First-principles data

Crystal  System  Functional  Remark  Result
ferroelectric t-BaTiO3(001) (P4mm) between (001)-oriented aluminum plates with no voltage across them  16 cation planes thick, ending in TiO2 below and BaO above, fcc Al strained to fit the film, abrupt single-domain model, polarized away from the top interface, planes counted from the interface that the polarization points away from  r²SCAN+rVV10  not checked against measurements; an electrode reconstructed  local cation–anion polar displacement normal to the interface at cation plane 13 0.02 angstrom; local cation–anion polar displacement normal to the interface at cation plane 14 -0.02 angstrom; local cation–anion polar displacement normal to the interface at cation plane 15 -0.04 angstrom; local cation–anion polar displacement normal to the interface at cation plane 16 -0.13 angstrom
(001)-oriented ferroelectric PbTiO3 film (P4mm) sandwiched between short-circuited iridium-terminated IrAl(001) electrodes  16 cation planes thick, ending in TiO2 below and PbO above, CsCl-type IrAl strained to fit the film, abrupt single-domain model, polarized toward the top interface, planes counted from the interface that the polarization points away from  r²SCAN+rVV10  not checked against measurements; the electrode is strained by up to 8.3%  local cation–anion polar displacement normal to the interface at cation plane 13 0.34 angstrom; local cation–anion polar displacement normal to the interface at cation plane 14 0.48 angstrom; local cation–anion polar displacement normal to the interface at cation plane 15 0.34 angstrom; local cation–anion polar displacement normal to the interface at cation plane 16 0.49 angstrom
ferroelectric t-PbTiO3(001) (P4mm) between (001)-oriented iridium plates with no voltage across them  17 cation planes thick, ending in PbO, fcc Ir strained to fit the film, abrupt single-domain model, planes counted from the interface that the polarization points away from  r²SCAN+rVV10  not checked against measurements  local cation–anion polar displacement normal to the interface at cation plane 13 0.50 angstrom; local cation–anion polar displacement normal to the interface at cation plane 14 0.36 angstrom; local cation–anion polar displacement normal to the interface at cation plane 15 0.51 angstrom; local cation–anion polar displacement normal to the interface at cation plane 16 0.36 angstrom; local cation–anion polar displacement normal to the interface at cation plane 17 0.53 angstrom
ferroelectric t-PbTiO3(001) (P4mm) between (001)-oriented chromium plates with no voltage across them  17 cation planes thick, ending in PbO, bcc Cr strained to fit the film, abrupt single-domain model, planes counted from the interface that the polarization points away from  r²SCAN+rVV10  not checked against measurements  local cation–anion polar displacement normal to the interface at cation plane 13 0.47 angstrom; local cation–anion polar displacement normal to the interface at cation plane 14 0.34 angstrom; local cation–anion polar displacement normal to the interface at cation plane 15 0.42 angstrom; local cation–anion polar displacement normal to the interface at cation plane 16 0.38 angstrom; local cation–anion polar displacement normal to the interface at cation plane 17 0.03 angstrom
a shorted capacitor of tetragonal (P4mm) BaTiO3 (001) between VN(001) electrodes  17 cation planes thick, ending in TiO2, rock-salt VN strained to fit the film, abrupt single-domain model, planes counted from the interface that the polarization points away from  r²SCAN+rVV10  not checked against measurements  local cation–anion polar displacement normal to the interface at cation plane 13 0.12 angstrom; local cation–anion polar displacement normal to the interface at cation plane 14 0.09 angstrom; local cation–anion polar displacement normal to the interface at cation plane 15 0.09 angstrom; local cation–anion polar displacement normal to the interface at cation plane 16 0.08 angstrom; local cation–anion polar displacement normal to the interface at cation plane 17 0.03 angstrom
a shorted capacitor of tetragonal (P4mm) BaTiO3 (001) between Rh-ended RhAl(001) electrodes  16 cation planes thick, ending in TiO2 below and BaO above, CsCl-type RhAl strained to fit the film, abrupt single-domain model, polarized toward the top interface, reached by spontaneous reversal from the opposite polarity, planes counted from the interface that the polarization points away from  r²SCAN+rVV10  not checked against measurements; the electrode is strained by up to 5.7%  local cation–anion polar displacement normal to the interface at cation plane 13 0.14 angstrom; local cation–anion polar displacement normal to the interface at cation plane 14 0.14 angstrom; local cation–anion polar displacement normal to the interface at cation plane 15 0.14 angstrom; local cation–anion polar displacement normal to the interface at cation plane 16 0.14 angstrom
(001)-oriented ferroelectric BaTiO3 film (P4mm) sandwiched between short-circuited ruthenium-terminated RuAl(001) electrodes  16 cation planes thick, ending in TiO2 below and BaO above, CsCl-type RuAl strained to fit the film, abrupt single-domain model, polarized away from the top interface, planes counted from the interface that the polarization points away from  r²SCAN+rVV10  not checked against measurements; the electrode is strained by up to 5.9%  local cation–anion polar displacement normal to the interface at cation plane 13 0.11 angstrom; local cation–anion polar displacement normal to the interface at cation plane 14 0.13 angstrom; local cation–anion polar displacement normal to the interface at cation plane 15 0.11 angstrom; local cation–anion polar displacement normal to the interface at cation plane 16 0.14 angstrom
a shorted capacitor of tetragonal (P4mm) BaTiO3 (001) between RuO2-ended SrRuO3(001) electrodes  17 cation planes thick, ending in BaO, at -3% biaxial strain, cubic perovskite SrRuO3 strained to fit the film, abrupt single-domain model, planes counted from the interface that the polarization points away from  r²SCAN+rVV10  not checked against measurements  local cation–anion polar displacement normal to the interface at cation plane 13 0.18 angstrom; local cation–anion polar displacement normal to the interface at cation plane 14 0.19 angstrom; local cation–anion polar displacement normal to the interface at cation plane 15 0.17 angstrom; local cation–anion polar displacement normal to the interface at cation plane 16 0.18 angstrom; local cation–anion polar displacement normal to the interface at cation plane 17 0.18 angstrom
(001)-oriented ferroelectric PbTiO3 film (P4mm) sandwiched between short-circuited rhodium-terminated RhAl(001) electrodes  tFE = 17 cation layers, TiO2-terminated, RhAl (CsCl type) strained to the FE lattice, sharp interfaces, single domain, layer index starting at the interface at the tail of P  r²SCAN+rVV10  not checked against measurements; the electrode is strained by up to 7.8%  local cation–anion polar displacement normal to the interface at cation plane 13 0.27 angstrom; local cation–anion polar displacement normal to the interface at cation plane 14 0.35 angstrom; local cation–anion polar displacement normal to the interface at cation plane 15 0.27 angstrom; local cation–anion polar displacement normal to the interface at cation plane 16 0.30 angstrom; local cation–anion polar displacement normal to the interface at cation plane 17 0.25 angstrom
(001)-oriented LaNiO3/P4mm-KNbO3/LaNiO3 heterostructure with NiO2-terminated electrodes under short-circuit boundary conditions  17 cation planes thick, ending in KO, cubic perovskite LaNiO3 strained to fit the film, abrupt single-domain model, planes counted from the interface that the polarization points away from  r²SCAN+rVV10  not checked against measurements  local cation–anion polar displacement normal to the interface at cation plane 13 0.07 angstrom; local cation–anion polar displacement normal to the interface at cation plane 14 0.12 angstrom; local cation–anion polar displacement normal to the interface at cation plane 15 0.07 angstrom; local cation–anion polar displacement normal to the interface at cation plane 16 0.13 angstrom; local cation–anion polar displacement normal to the interface at cation plane 17 0.10 angstrom
ferroelectric t-BaTiO3(001) (P4mm) between (001)-oriented palladium plates with no voltage across them  17 cation planes thick, ending in TiO2, fcc Pd strained to fit the film, abrupt single-domain model, planes counted from the interface that the polarization points away from  r²SCAN+rVV10  not checked against measurements  local cation–anion polar displacement normal to the interface at cation plane 13 0.10 angstrom; local cation–anion polar displacement normal to the interface at cation plane 14 0.08 angstrom; local cation–anion polar displacement normal to the interface at cation plane 15 0.09 angstrom; local cation–anion polar displacement normal to the interface at cation plane 16 0.08 angstrom; local cation–anion polar displacement normal to the interface at cation plane 17 0.09 angstrom
(001)-oriented SrIrO3/P4mm-KNbO3/SrIrO3 heterostructure with SrO-terminated electrodes under short-circuit boundary conditions  17 cation planes thick, ending in NbO2, cubic perovskite SrIrO3 strained to fit the film, abrupt single-domain model, planes counted from the interface that the polarization points away from  r²SCAN+rVV10  not checked against measurements  local cation–anion polar displacement normal to the interface at cation plane 13 0.09 angstrom; local cation–anion polar displacement normal to the interface at cation plane 14 0.05 angstrom; local cation–anion polar displacement normal to the interface at cation plane 15 0.06 angstrom; local cation–anion polar displacement normal to the interface at cation plane 16 0.02 angstrom; local cation–anion polar displacement normal to the interface at cation plane 17 0.00 angstrom
(001)-oriented ferroelectric PbTiO3 film (P4mm) sandwiched between short-circuited cobalt-terminated CoAl(001) electrodes  tFE = 17 cation layers, TiO2-terminated, CoAl (CsCl type) strained to the FE lattice, sharp interfaces, single domain, layer index starting at the interface at the tail of P  r²SCAN+rVV10  not checked against measurements  local cation–anion polar displacement normal to the interface at cation plane 13 0.27 angstrom; local cation–anion polar displacement normal to the interface at cation plane 14 0.35 angstrom; local cation–anion polar displacement normal to the interface at cation plane 15 0.26 angstrom; local cation–anion polar displacement normal to the interface at cation plane 16 0.32 angstrom; local cation–anion polar displacement normal to the interface at cation plane 17 0.22 angstrom
a shorted capacitor of tetragonal (P4mm) PbTiO3 (001) between TiN(001) electrodes  16 cation planes thick, ending in TiO2 below and PbO above, rock-salt TiN strained to fit the film, abrupt single-domain model, polarized toward the top interface, planes counted from the interface that the polarization points away from  r²SCAN+rVV10  not checked against measurements; the electrode is strained by up to 8.1%  local cation–anion polar displacement normal to the interface at cation plane 13 0.29 angstrom; local cation–anion polar displacement normal to the interface at cation plane 14 0.35 angstrom; local cation–anion polar displacement normal to the interface at cation plane 15 0.26 angstrom; local cation–anion polar displacement normal to the interface at cation plane 16 0.19 angstrom
(001)-oriented ferroelectric BaTiO3 film (P4mm) sandwiched between short-circuited iridium-terminated IrAl(001) electrodes  16 cation planes thick, ending in TiO2 below and BaO above, CsCl-type IrAl strained to fit the film, abrupt single-domain model, polarized toward the top interface, planes counted from the interface that the polarization points away from  r²SCAN+rVV10  not checked against measurements; the electrode is strained by up to 6.2%  local cation–anion polar displacement normal to the interface at cation plane 13 0.15 angstrom; local cation–anion polar displacement normal to the interface at cation plane 14 0.15 angstrom; local cation–anion polar displacement normal to the interface at cation plane 15 0.15 angstrom; local cation–anion polar displacement normal to the interface at cation plane 16 0.17 angstrom
ferroelectric t-BaTiO3(001) (P4mm) between (001)-oriented platinum plates with no voltage across them  13 cation planes thick, ending in BaO, fcc Pt strained to fit the film, abrupt single-domain model, planes counted from the interface that the polarization points away from  r²SCAN+rVV10  not checked against measurements  local cation–anion polar displacement normal to the interface at cation plane 13 0.19 angstrom